1. Ni3InSnSe2 (R-3m): r2SCAN minimum Ni–Se interatomic distance 2.28 Å, minimum Ni–Sn interatomic distance 2.72 Å, minimum Ni–In interatomic distance 2.81 Å
2. TlMn2SnO6 (P1): r2SCAN+U electron effective mass m_e* at 15° to [1−10] 0.30 m_e, effective electron mass at 19° to the ab-plane normal 0.31 m_e, electron effective mass m_e* at 12° to [110] 0.33 m_e
3. PbPu(BO3)2 (R-3): r2SCAN spontaneous magnetization 0.35 T
4. AgCrIO6 (P-31c): r2SCAN Ag 4d PDOS per atom integrated over occupied states 9.6, mean energy of the filled silver 4d states measured from the Fermi level -2.02 eV, Cr 3d PDOS per atom integrated over occupied states 4.0, mean energy of the filled chromium 3d states measured from the Fermi level -2.69 eV, I 5p PDOS per atom integrated over occupied states 1.5, mean energy of the filled iodine 5p states measured from the Fermi level -7.45 eV
5. scandium orthoaluminate (P21/m): r2SCAN bulk modulus divided by modulus of rigidity 2.06, longitudinal sound velocity 8.85 km/s, sound velocity v_T (shear mode) 4.81 km/s, average acoustic velocity 5.36 km/s, Debye characteristic temperature 701 K, minimum lattice contribution to the thermal conductivity 2.0 W m⁻¹ K⁻¹ [measured: ScAlO3 (perovskite, Pnma): longitudinal speed of sound 10.08 km/s (isotropic aggregate), transverse speed of sound 5.72 km/s (isotropic aggregate value)]
6. Cu2Au8Zn3 (Cmmm): r2SCAN real permittivity ε′ at 633 nm -19, imaginary relative permittivity (2nk) at 633 nm 10
7. GdCo9Si2 (I41/amd): r2SCAN B_0 159 GPa
8. NaTlPb2Se4 (P2/m): r2SCAN+rVV10 ΔH_f -0.6 eV per atom